Compound, Symmetry, Theory, Number of electrons outside the atoms per formula unit
Ba5Ga6, P63/mcm, r²SCAN, 0.20
Ca6GaSi2, Immm, r²SCAN, 0.59